Relaxed structures from a DFT study of N on O's site near the interface of Al2O3 on GaN(0001)

They can include metastable forms and reference structures, such as a clean host or a free molecule. Learned potentials proposed many of the starting structures, and made any amorphous part.

A periodic cell (Al52Ga75H4N76O78, charge +1), relaxed in r2SCAN:
285
Lattice="11.4785 0 0 -0.4415 11.47 0 -0.3313 -0.3754 23.6772" pbc="T T T"
N 7.861 5.489 0.042
N 0.797 10.079 0.039
N 8.74 2.451 0.113
N 2.527 3.997 0.067
N 10.952 4.778 0.123
N 6.54 0.164 0.232
N 0.337 1.68 0.188
N 4.75 6.255 0.175
N 6.964 8.546 0.154
N 3.905 9.354 0.188
N 1.685 7.054 0.252
N 10.043 7.825 0.298
N 9.155 10.884 0.284
Ga 5.159 1.475 0.666
Ga 2.16 2.188 0.69
Ga 7.353 3.73 0.67
Ga 4.31 4.457 0.743
Ga 2.546 10.618 0.739
Ga 8.3 0.725 0.847
Ga 10.476 3.001 0.764
Ga 1.227 5.232 0.79
Ga 9.576 5.996 0.8
Ga 6.557 6.742 0.771
Ga 3.482 7.564 0.816
Ga 0.343 8.348 0.83
Ga 5.669 9.82 0.822
Ga 10.968 11.329 0.792
Ga 8.684 9.079 0.883
N 5.188 1.434 2.662
N 2.115 2.195 2.667
N 10.505 2.965 2.719
N 7.398 3.722 2.675
N 4.309 4.481 2.711
N 1.231 5.255 2.738
N 6.534 6.78 2.734
N 2.544 10.614 2.708
N 10.957 11.367 2.738
N 8.29 0.685 2.777
N 9.615 6.008 2.753
N 3.44 7.555 2.756
N 0.357 8.322 2.768
N 8.726 9.085 2.809
N 5.652 9.848 2.762
Ga 3.435 0.929 3.336
Ga 5.644 3.206 3.328
Ga 6.511 0.178 3.364
Ga 0.358 1.69 3.353
Ga 8.731 2.478 3.367
Ga 2.552 3.967 3.354
Ga 10.946 4.741 3.381
Ga 7.845 5.489 3.359
Ga 4.767 6.263 3.353
Ga 1.676 7.034 3.388
Ga 10.062 7.795 3.386
Ga 6.961 8.561 3.404
Ga 3.873 9.349 3.368
Ga 0.799 10.104 3.397
Ga 9.183 10.878 3.395
N 6.521 0.175 5.316
N 3.426 0.929 5.299
N 0.35 1.687 5.313
N 8.742 2.464 5.325
N 5.646 3.217 5.292
N 2.543 3.976 5.315
N 10.944 4.742 5.336
N 7.851 5.51 5.314
N 4.763 6.282 5.309
N 1.667 7.034 5.338
N 10.065 7.801 5.339
N 6.969 8.582 5.349
N 3.87 9.35 5.321
N 0.786 10.099 5.342
N 9.187 10.875 5.345
Ga 5.187 1.442 5.945
Ga 4.316 4.493 5.925
Ga 3.434 7.56 5.948
Ga 11.393 -0.089 5.989
Ga 8.29 0.676 5.962
Ga 2.105 2.195 5.971
Ga 10.51 2.958 5.976
Ga 7.407 3.731 5.953
Ga 1.226 5.253 5.984
Ga 9.614 6.017 5.965
Ga 6.532 6.789 5.951
Ga 0.347 8.315 5.984
Ga 8.749 9.086 5.974
Ga 5.637 9.865 5.959
Ga 2.546 10.623 5.971
N -0.072 -0.102 7.942
N 8.295 0.663 7.914
N 5.178 1.444 7.891
N 2.1 2.193 7.931
N 10.521 2.946 7.935
N 7.417 3.734 7.903
N 4.318 4.504 7.868
N 9.611 6.016 7.916
N 6.546 6.808 7.895
N 3.432 7.566 7.894
N 0.352 8.306 7.935
N 8.768 9.085 7.927
N 5.636 9.877 7.906
N 2.536 10.621 7.918
N 1.22 5.251 7.951
Ga 8.743 2.445 8.544
Ga 5.639 3.225 8.507
Ga 2.576 3.972 8.542
Ga 4.775 6.293 8.491
Ga 6.983 8.608 8.521
Ga 3.868 9.354 8.539
Ga 6.516 0.198 8.56
Ga 3.428 0.922 8.58
Ga 0.351 1.662 8.625
Ga 10.911 4.739 8.58
Ga 7.848 5.521 8.563
Ga 1.684 7.045 8.573
Ga 10.076 7.78 8.587
Ga 0.792 10.077 8.613
Ga 9.199 10.876 8.583
N 5.633 3.246 10.432
N 4.789 6.316 10.412
N 6.488 0.251 10.505
N 3.402 0.919 10.53
N 8.745 2.449 10.479
N 2.604 3.973 10.5
N 7.816 5.531 10.525
N 1.707 7.023 10.54
N 10.067 7.754 10.539
N 6.99 8.665 10.451
N 3.857 9.37 10.474
N 9.221 10.888 10.526
N 0.345 1.636 10.611
N 10.88 4.741 10.552
N 0.8 10.023 10.569
Ga 1.227 5.218 11.013
Ga 10.478 2.927 11.149
Ga 7.395 3.714 11.052
Ga 4.38 4.553 11.071
Ga 6.514 6.868 11.086
Ga 3.49 7.583 11.087
Ga 8.773 9.117 11.103
Ga 5.63 9.927 11.072
Ga 8.28 0.67 11.186
Ga 5.139 1.518 11.177
Ga 2.122 2.207 11.187
Ga 2.537 10.606 11.206
Ga 9.543 6.018 11.277
Ga 0.36 8.244 11.286
Ga -0.508 11.28 11.304
H 8.312 0.604 12.717
O 1.11 4.995 12.84
O 6.6 7.383 12.848
O 7.321 3.35 12.87
O 4.799 4.777 12.907
O 3.899 7.511 12.884
O 9.051 8.991 12.93
O 5.328 10.013 12.879
O 4.757 1.945 12.954
O 1.84 2.413 13.019
O 10.404 2.988 13.084
O 9.076 6.145 13.134
O -0.261 10.771 13.11
O 2.552 10.812 13.079
N 0.198 7.895 13.179
Al 8.155 7.68 13.692
Al 5.617 3.304 13.75
Al 0.531 3.554 13.793
Al 5.303 8.404 13.816
Al 8.734 2.899 13.893
Al 4.063 6.067 13.907
Al 0.867 6.335 13.966
Al 4.152 10.919 13.955
Al 10.551 9.245 14.072
Al 1.15 11.131 14.316
Al 2.9 2.368 14.466
O 8.675 1.328 14.755
O 2.471 6.152 14.75
O -0.265 5.205 14.855
Al 9.358 5.735 14.933
O 6.961 8.637 14.862
O 5.567 0.476 15.01
O 4.144 3.583 14.986
O 4.259 9.438 14.975
O 5.088 6.868 15.068
O 9.58 7.623 15.117
O 0.46 0.746 15.244
O 3.1 0.706 15.173
O 6.669 2.972 15.221
O 8.966 4.029 15.176
O 0.715 9.591 15.219
O 9.448 10.264 15.234
O 1.415 3.101 15.324
Al 10.173 0.522 15.392
Al 7.049 1.176 15.598
O 7.53 5.95 15.679
Al 7.961 9.651 15.949
Al 6.501 7.33 16.138
Al 7.453 4.227 16.285
Al 4.528 0.844 16.501
Al 2.478 6.51 16.48
Al 0.668 2.018 16.649
O 7.267 11.105 16.572
Al 4.327 3.953 16.719
Al -0.107 5.145 16.656
Al 4.096 9.182 16.667
O 10.345 1.549 16.816
O 0.763 6.653 16.788
O 2.646 8.218 16.834
Al 0.962 8.954 16.869
O 9.759 5.837 16.97
Al 9.579 7.616 17.035
O 7.944 8.294 17.105
O 6.163 1.454 17.213
O 3.81 2.356 17.273
O 5.906 4.516 17.36
O 3.198 5.2 17.409
O 5.335 8.063 17.36
O 10.736 8.9 17.425
O 0.139 3.642 17.508
O 4 10.767 17.473
O 8.501 3.836 17.769
Al 9.508 2.452 18.039
Al 7.136 0.362 18.088
O 1.53 1.408 18.14
O 1.536 9.809 18.447
Al 9.056 5.364 18.706
O 8.492 1.172 18.766
Al 3.284 2.301 18.962
O 9.676 7.215 19.013
Al 5.069 7.674 19.069
Al 10.279 9.322 19.106
Al 1.546 -0.049 19.181
Al 5.882 4.627 19.187
O 5.914 10.787 19.266
O -0.624 11.036 19.285
Al 0.32 3.481 19.375
O 2.152 3.67 19.394
Al 2.919 5.321 19.377
O 4.639 6.004 19.41
O 1.647 6.635 19.43
O 3.743 8.809 19.438
O 8.692 10.125 19.378
Al 4.103 10.645 19.375
O 10.558 2.218 19.473
O 10.698 4.962 19.458
O 3.396 0.583 19.603
Al 1.935 8.44 19.647
Al 9.874 0.509 19.687
O 4.811 3.254 19.666
O 7.523 5.2 19.705
Al -0.217 6.671 19.835
O 6.497 8.086 19.945
Al 7.122 9.675 19.869
O 0.1 8.503 20.083
O 1.581 -0.304 21.128
O 6.731 2.07 21.347
O 0.526 3.614 21.31
O 3.034 5.15 21.307
O 3.98 10.612 21.336
O 9.337 0.633 21.418
Al 5.237 2.926 21.54
O 5.797 4.76 21.537
O 2.033 8.626 21.472
O 3.407 2.274 21.554
O 8.955 3.851 21.581
Al 7.594 5.123 21.643
O 10.78 6.315 21.571
O 7.243 9.751 21.641
Al 3.161 0.445 21.67
O 8.017 6.91 21.732
O 4.829 7.631 21.749
Al 2.233 3.636 21.841
O 10.027 9.257 21.757
Al 0.473 9.578 21.766
Al 8.345 2.127 21.901
Al 10.602 4.511 21.913
Al 6.629 8.062 21.889
Al 4.475 5.887 21.989
Al 3.66 8.989 22.006
Al 9.622 7.522 22.149
Al 8.766 10.475 22.139
H -0.018 1.284 22.844
H 6.245 -0.242 22.887
H 1.354 6.707 22.908
N 3.091 0.501 23.65
N 5.261 2.855 23.651

A periodic cell (Al52Ga75H4N76O78, charge +2, net moment 1 μB), relaxed in r2SCAN:
285
Lattice="11.4785 0 0 -0.4415 11.47 0 -0.3313 -0.3754 23.6772" pbc="T T T"
N 7.865 5.499 0.048
N 0.803 10.087 0.037
N 8.748 2.459 0.115
N 2.534 4.013 0.086
N 10.958 4.787 0.145
N 6.547 0.177 0.227
N 0.343 1.691 0.191
N 4.75 6.271 0.166
N 6.97 8.555 0.154
N 3.912 9.369 0.197
N 1.689 7.067 0.259
N 10.05 7.836 0.306
N 9.163 10.885 0.302
Ga 5.169 1.488 0.675
Ga 2.164 2.2 0.701
Ga 7.364 3.739 0.683
Ga 2.552 10.634 0.747
Ga 10.481 3.008 0.776
Ga 4.32 4.476 0.755
Ga 1.232 5.25 0.809
Ga 9.58 6.008 0.816
Ga 6.556 6.754 0.775
Ga 3.486 7.577 0.824
Ga 0.349 8.361 0.841
Ga 5.679 9.835 0.825
Ga 10.977 11.342 0.799
Ga 8.306 0.736 0.852
Ga 8.687 9.082 0.898
N 5.191 1.457 2.661
N 2.118 2.218 2.668
N 10.507 2.985 2.724
N 7.4 3.742 2.677
N 4.313 4.504 2.713
N 1.233 5.279 2.749
N 6.533 6.8 2.733
N 2.545 10.638 2.71
N 10.962 11.389 2.742
N 8.291 0.707 2.777
N 9.616 6.029 2.762
N 3.442 7.575 2.76
N 0.359 8.345 2.777
N 8.727 9.101 2.819
N 5.656 9.87 2.759
Ga 3.438 0.956 3.332
Ga 5.644 3.23 3.329
Ga 6.512 0.201 3.361
Ga 0.361 1.715 3.351
Ga 8.731 2.499 3.366
Ga 2.555 3.991 3.353
Ga 10.947 4.762 3.381
Ga 7.842 5.513 3.357
Ga 4.767 6.285 3.356
Ga 1.678 7.059 3.393
Ga 10.064 7.816 3.391
Ga 6.957 8.581 3.401
Ga 3.877 9.373 3.359
Ga 0.802 10.127 3.399
Ga 9.183 10.901 3.385
N 6.519 0.204 5.312
N 3.428 0.966 5.294
N 0.354 1.723 5.312
N 8.743 2.492 5.325
N 5.642 3.247 5.292
N 2.543 4.005 5.314
N 10.947 4.769 5.337
N 7.85 5.537 5.311
N 4.762 6.308 5.314
N 6.965 8.608 5.346
N 3.874 9.378 5.313
N 9.184 10.906 5.336
N 1.667 7.063 5.35
N 10.068 7.827 5.351
N 0.788 10.128 5.353
Ga 8.287 0.706 5.946
Ga 5.189 1.471 5.937
Ga 7.405 3.757 5.936
Ga 4.312 4.518 5.922
Ga 9.613 6.035 5.948
Ga 6.533 6.815 5.94
Ga 3.441 7.592 5.931
Ga 8.743 9.12 5.944
Ga 5.637 9.894 5.946
Ga 2.562 10.659 5.943
Ga 11.387 -0.049 5.958
Ga 2.11 2.229 5.965
Ga 10.51 2.988 5.967
Ga 1.228 5.273 5.97
Ga 0.35 8.342 5.976
N -0.085 -0.042 7.919
N 8.29 0.699 7.906
N 5.179 1.479 7.888
N 2.102 2.241 7.936
N 10.516 2.993 7.937
N 7.407 3.765 7.888
N 4.301 4.536 7.874
N 9.608 6.035 7.911
N 6.544 6.84 7.893
N 3.434 7.608 7.89
N 8.759 9.13 7.904
N 5.632 9.912 7.902
N 2.56 10.674 7.894
N 1.216 5.28 7.951
N 0.352 8.345 7.974
Ga 6.51 0.234 8.544
Ga 8.731 2.486 8.514
Ga 5.631 3.261 8.487
Ga 7.839 5.542 8.532
Ga 4.768 6.323 8.464
Ga 1.707 7.05 8.519
Ga 10.026 7.81 8.506
Ga 6.975 8.649 8.487
Ga 3.868 9.397 8.526
Ga 0.811 10.175 8.503
Ga 9.191 10.919 8.543
Ga 3.43 0.977 8.569
Ga 0.352 1.72 8.599
Ga 2.562 4.016 8.565
Ga 10.917 4.778 8.582
N 5.622 3.283 10.414
N 4.764 6.352 10.388
N 7.003 8.7 10.429
N 6.487 0.279 10.505
N 3.394 0.979 10.531
N 8.728 2.493 10.453
N 7.814 5.556 10.505
N 10.047 7.785 10.517
N 3.853 9.411 10.478
N 0.828 10.137 10.487
N 9.224 10.928 10.506
N 0.35 1.696 10.601
N 2.571 4.045 10.551
N 10.888 4.781 10.577
N 1.701 7.058 10.568
Ga 0.351 8.344 10.745
Ga 7.374 3.743 11.04
Ga 6.499 6.892 10.992
Ga 5.641 9.95 11.044
Ga 8.277 0.719 11.144
Ga 10.457 2.957 11.116
Ga 4.375 4.586 11.05
Ga 1.204 5.271 11.142
Ga 3.501 7.625 11.088
Ga 8.773 9.166 11.062
Ga -0.061 -0.114 11.214
Ga 5.144 1.557 11.165
Ga 2.122 2.266 11.208
Ga 9.533 6.023 11.239
Ga 2.565 10.674 11.194
H 8.368 0.697 12.682
O 6.545 7.396 12.762
O 4.776 1.947 12.939
O 7.286 3.356 12.866
O 4.799 4.776 12.884
O 3.875 7.503 12.886
O 9.112 8.993 12.93
O 5.375 9.976 12.873
O 10.333 2.944 13.047
O 0.973 5.131 12.986
O -0.173 10.791 13.017
O 1.798 2.497 13.058
O 9.002 6.16 13.129
O 2.589 10.881 13.091
Al 8.08 7.691 13.528
Al 5.582 3.308 13.736
Al 8.674 2.787 13.83
Al 0.413 3.543 13.81
Al 5.286 8.355 13.786
Al 4.071 6.042 13.895
Al 4.2 10.845 13.914
Al 10.548 9.548 14.03
Al 1.631 -0.155 14.303
N -0.448 7.699 14.364
Al 0.799 6.165 14.47
Al 2.808 2.504 14.551
O 8.571 1.259 14.763
Al 9.229 5.543 14.847
O 2.55 6.154 14.791
O 7.053 8.57 14.82
O 10.997 4.927 14.871
O 5.453 0.448 15.028
O 4.093 3.672 14.996
O 5.155 6.84 15.012
O 4.272 9.38 14.968
O 0.315 0.887 15.078
O 9.879 7.393 15.115
O 2.952 0.854 15.25
O 6.543 2.933 15.249
O 8.85 3.866 15.179
O 0.773 9.851 15.266
O 9.441 10.257 15.255
Al 10.08 0.542 15.406
O 1.328 3.188 15.397
Al 6.946 1.141 15.606
O 7.571 5.881 15.654
Al 7.959 9.613 15.968
Al 6.538 7.266 16.099
Al 7.41 4.136 16.322
Al 4.435 0.843 16.517
O 0.762 6.317 16.476
Al 2.489 6.476 16.53
Al 0.616 1.946 16.643
O 7.206 11.037 16.569
Al 4.346 3.963 16.739
Al -0.237 4.908 16.656
Al 4.074 9.138 16.666
O 2.545 8.211 16.84
O 10.31 1.389 16.892
Al 1.02 9.249 16.894
O 8.064 8.187 17.01
O 9.74 5.762 17.075
O 6.116 1.406 17.226
Al 9.679 7.523 17.227
O 3.805 2.382 17.304
O 5.357 8.025 17.32
O 5.92 4.53 17.389
O 3.94 10.737 17.444
O 3.235 5.204 17.457
O 10.848 8.831 17.451
O -0.042 3.471 17.58
O 8.486 3.753 17.795
Al 7.124 0.34 18.095
O 1.485 1.327 18.078
Al 9.551 2.405 18.079
O 1.576 9.878 18.506
O 8.477 1.141 18.783
Al 9.05 5.254 18.756
Al 3.357 2.338 19.022
O 9.718 7.236 19.065
Al 5.091 7.668 19.058
Al 1.532 -0.01 19.237
Al 5.889 4.646 19.237
Al 10.296 9.294 19.161
O 8.679 10.083 19.318
O 5.887 10.759 19.251
O -0.629 11 19.336
Al 0.304 3.427 19.449
O 2.129 3.65 19.364
Al 2.921 5.305 19.387
O 4.644 6.012 19.431
O 1.638 6.628 19.353
O 3.749 8.789 19.376
Al 4.071 10.638 19.361
O 10.712 4.94 19.488
O 3.4 0.613 19.6
O 10.546 2.16 19.559
Al 1.951 8.436 19.644
Al 9.849 0.459 19.707
O 4.823 3.275 19.687
O 7.536 5.191 19.727
Al -0.191 6.651 19.877
O 6.521 8.077 19.923
Al 7.115 9.678 19.879
O 0.14 8.49 20.104
O 1.592 -0.285 21.148
O 6.739 2.086 21.346
O 0.536 3.609 21.339
O 3.024 5.155 21.295
O 3.969 10.607 21.312
O 9.308 0.601 21.428
O 3.411 2.291 21.549
O 5.801 4.777 21.534
O 2.062 8.622 21.463
Al 5.253 2.938 21.591
O 8.968 3.854 21.59
O 10.795 6.311 21.593
O 7.246 9.747 21.64
Al 3.174 0.457 21.69
Al 7.603 5.124 21.69
O 8.029 6.911 21.732
O 4.84 7.647 21.735
O 10.026 9.254 21.73
Al 0.495 9.582 21.776
Al 8.353 2.123 21.908
Al 2.24 3.645 21.883
Al 6.64 8.059 21.897
Al 10.609 4.508 21.952
Al 4.471 5.904 21.983
Al 3.674 8.999 22.027
Al 9.63 7.523 22.163
Al 8.764 10.461 22.169
H -0.012 1.294 22.846
H 6.254 -0.224 22.883
H 1.356 6.72 22.917
N 3.102 0.516 23.653
N 5.267 2.871 23.652

A periodic cell (Al52Ga75H4N76O78, charge +2, net moment 1 μB), relaxed in r2SCAN:
285
Lattice="11.4785 0 0 -0.4415 11.47 0 -0.3313 -0.3754 23.6772" pbc="T T T"
N 7.86 5.493 0.045
N 0.794 10.083 0.038
N 8.738 2.456 0.111
N 2.525 4 0.07
N 10.949 4.784 0.116
N 6.538 0.169 0.229
N 0.334 1.684 0.186
N 4.749 6.259 0.169
N 1.684 7.058 0.249
N 6.963 8.55 0.154
N 3.904 9.359 0.185
N 10.042 7.829 0.297
N 9.152 10.887 0.284
Ga 5.155 1.48 0.662
Ga 2.158 2.191 0.686
Ga 7.35 3.736 0.665
Ga 4.306 4.465 0.739
Ga 2.543 10.622 0.732
Ga 8.298 0.731 0.841
Ga 10.474 3.008 0.756
Ga 1.221 5.238 0.784
Ga 9.575 6.002 0.794
Ga 6.553 6.748 0.765
Ga 3.48 7.569 0.807
Ga 0.341 8.354 0.824
Ga 5.666 9.825 0.814
Ga 10.965 11.333 0.786
Ga 8.682 9.083 0.879
N 5.188 1.436 2.662
N 2.115 2.196 2.666
N 10.507 2.968 2.716
N 7.399 3.724 2.675
N 4.309 4.484 2.708
N 1.231 5.258 2.735
N 6.534 6.782 2.731
N 2.544 10.616 2.705
N 10.958 11.37 2.736
N 8.291 0.688 2.774
N 9.617 6.01 2.752
N 3.441 7.556 2.751
N 0.359 8.324 2.765
N 8.727 9.087 2.807
N 5.652 9.85 2.758
Ga 3.436 0.928 3.333
Ga 5.645 3.207 3.324
Ga 4.768 6.264 3.349
Ga 6.513 0.179 3.36
Ga 0.359 1.691 3.35
Ga 8.734 2.479 3.363
Ga 2.552 3.967 3.35
Ga 10.948 4.742 3.379
Ga 7.847 5.492 3.354
Ga 1.678 7.035 3.385
Ga 10.064 7.796 3.383
Ga 6.962 8.562 3.398
Ga 3.875 9.35 3.363
Ga 0.801 10.105 3.394
Ga 9.185 10.879 3.39
N 6.524 0.176 5.312
N 3.428 0.93 5.296
N 0.353 1.688 5.312
N 8.747 2.464 5.321
N 5.648 3.218 5.288
N 2.545 3.976 5.312
N 10.948 4.742 5.335
N 7.855 5.511 5.308
N 4.765 6.283 5.305
N 1.669 7.035 5.336
N 10.068 7.801 5.336
N 6.972 8.582 5.343
N 3.872 9.35 5.316
N 0.789 10.099 5.341
N 9.191 10.876 5.341
Ga 5.188 1.443 5.943
Ga 7.41 3.734 5.948
Ga 4.316 4.495 5.923
Ga 6.534 6.791 5.948
Ga 3.436 7.562 5.947
Ga -0.084 -0.086 5.99
Ga 8.292 0.678 5.958
Ga 2.107 2.197 5.972
Ga 10.513 2.959 5.978
Ga 1.228 5.254 5.986
Ga 9.616 6.02 5.965
Ga 0.348 8.317 5.986
Ga 8.75 9.089 5.972
Ga 5.637 9.866 5.956
Ga 2.548 10.625 5.97
N -0.062 -0.103 7.942
N 8.304 0.659 7.908
N 5.185 1.44 7.886
N 2.107 2.191 7.93
N 10.53 2.943 7.936
N 7.426 3.73 7.895
N 4.323 4.502 7.865
N 9.619 6.011 7.914
N 6.553 6.804 7.889
N 3.439 7.563 7.891
N 0.359 8.303 7.936
N 8.777 9.082 7.919
N 5.642 9.871 7.9
N 2.543 10.619 7.916
N 1.228 5.247 7.951
Ga 8.751 2.441 8.543
Ga 5.648 3.222 8.502
Ga 4.783 6.289 8.493
Ga 6.992 8.604 8.521
Ga 3.875 9.35 8.542
Ga 6.524 0.191 8.555
Ga 3.436 0.919 8.585
Ga 0.362 1.66 8.635
Ga 2.584 3.967 8.551
Ga 10.92 4.737 8.586
Ga 7.857 5.516 8.563
Ga 1.692 7.041 8.575
Ga 10.08 7.777 8.591
Ga 0.802 10.074 8.617
Ga 9.208 10.869 8.581
N 5.645 3.246 10.42
N 4.799 6.312 10.409
N 7.001 8.659 10.445
N 6.502 0.241 10.493
N 3.411 0.918 10.531
N 8.753 2.44 10.475
N 2.614 3.968 10.507
N 7.827 5.524 10.518
N 1.717 7.017 10.539
N 10.082 7.746 10.536
N 3.863 9.366 10.474
N 9.235 10.879 10.521
N 0.36 1.634 10.618
N 10.889 4.737 10.552
N 0.813 10.018 10.569
Ga 1.234 5.214 11.024
Ga 7.402 3.712 11.054
Ga 4.389 4.549 11.076
Ga 6.525 6.864 11.089
Ga 3.498 7.58 11.094
Ga 8.783 9.108 11.105
Ga 5.641 9.918 11.07
Ga 8.288 0.664 11.183
Ga 5.157 1.515 11.17
Ga 2.135 2.207 11.217
Ga 10.484 2.923 11.154
Ga 2.546 10.609 11.216
Ga 9.547 6.014 11.282
Ga 0.358 8.24 11.265
Ga -0.5 11.28 11.311
H 8.33 0.578 12.714
O 1.111 4.996 12.847
O 6.614 7.385 12.843
O 4.802 1.93 12.933
O 7.327 3.353 12.866
O 4.802 4.771 12.905
O 3.902 7.498 12.885
O 9.074 8.986 12.928
O 5.343 9.997 12.875
O 1.838 2.423 13.048
O 10.395 2.985 13.078
O 9.079 6.143 13.13
O -0.248 10.774 13.105
O 2.563 10.826 13.085
N 0.221 7.892 13.189
Al 5.614 3.296 13.748
Al 8.168 7.682 13.693
Al 0.506 3.562 13.805
Al 5.315 8.386 13.819
Al 8.727 2.897 13.895
Al 4.065 6.056 13.917
Al 4.17 10.897 13.943
Al 0.874 6.316 13.996
Al 10.563 9.265 14.087
Al 1.149 11.168 14.324
Al 2.85 2.399 14.533
O 8.657 1.321 14.744
O -0.285 5.187 14.839
O 2.477 6.155 14.766
Al 9.346 5.728 14.929
O 6.969 8.632 14.861
O 5.542 0.473 15.009
O 4.132 3.593 14.985
O 4.259 9.422 14.97
O 5.101 6.862 15.06
O 9.598 7.617 15.111
O 3.057 0.734 15.203
O 0.426 0.787 15.215
O 6.661 2.971 15.219
O 8.969 4.015 15.184
O 0.722 9.639 15.226
O 9.443 10.26 15.235
Al 10.149 0.52 15.391
O 1.376 3.137 15.36
Al 7.03 1.171 15.595
O 7.533 5.941 15.664
Al 7.958 9.648 15.957
Al 6.509 7.322 16.138
Al 7.454 4.221 16.289
Al 4.507 0.841 16.5
Al 2.453 6.501 16.505
Al -0.135 5.088 16.645
O 7.258 11.104 16.57
Al 0.631 1.999 16.658
Al 4.334 3.96 16.721
Al 4.083 9.168 16.662
O 10.318 1.495 16.844
O 0.754 6.557 16.811
O 2.609 8.221 16.84
Al 0.976 9.063 16.877
O 9.747 5.825 16.97
Al 9.604 7.609 17.027
O 7.96 8.281 17.101
O 6.146 1.45 17.208
O 3.802 2.364 17.267
O 5.911 4.523 17.358
O 3.214 5.205 17.422
O 5.328 8.055 17.355
O 10.76 8.897 17.426
O 0.055 3.594 17.526
O 3.982 10.759 17.464
O 8.493 3.829 17.777
Al 7.13 0.37 18.088
O 1.518 1.408 18.14
Al 9.516 2.454 18.05
O 1.549 9.843 18.465
Al 9.054 5.364 18.703
O 8.477 1.181 18.78
Al 3.273 2.308 18.953
O 9.688 7.22 19.009
Al 5.068 7.676 19.067
Al 10.271 9.312 19.105
Al 1.532 -0.031 19.202
Al 5.881 4.634 19.182
O 5.902 10.79 19.259
O -0.632 11.029 19.294
Al 0.306 3.469 19.391
O 2.136 3.673 19.386
Al 2.918 5.322 19.375
O 4.64 6.009 19.427
O 1.652 6.64 19.437
O 3.741 8.809 19.439
O 8.684 10.123 19.376
Al 4.09 10.649 19.364
O 10.549 2.204 19.5
O 10.689 4.956 19.481
O 3.392 0.597 19.607
Al 1.934 8.444 19.646
Al 9.861 0.501 19.686
O 4.802 3.264 19.662
O 7.52 5.207 19.705
Al -0.21 6.671 19.829
O 6.494 8.09 19.944
Al 7.11 9.683 19.867
O 0.103 8.509 20.083
O 1.575 -0.289 21.138
O 0.523 3.608 21.32
O 3.029 5.149 21.308
O 3.977 10.619 21.334
O 9.326 0.631 21.422
O 6.719 2.068 21.357
Al 5.229 2.933 21.527
O 5.797 4.76 21.543
O 2.031 8.636 21.473
O 3.408 2.282 21.563
O 8.947 3.854 21.584
Al 7.591 5.127 21.632
O 10.785 6.324 21.573
O 7.234 9.755 21.642
Al 3.163 0.453 21.661
O 8.016 6.913 21.734
Al 2.23 3.639 21.84
O 4.829 7.637 21.753
O 10.024 9.26 21.758
Al 0.469 9.583 21.756
Al 8.341 2.128 21.891
Al 10.597 4.519 21.895
Al 6.627 8.065 21.88
Al 4.474 5.892 21.973
Al 3.659 8.996 21.996
Al 9.622 7.526 22.142
Al 8.759 10.475 22.136
H -0.02 1.289 22.841
H 6.239 -0.233 22.884
H 1.35 6.712 22.905
N 3.09 0.505 23.651
N 5.26 2.859 23.656
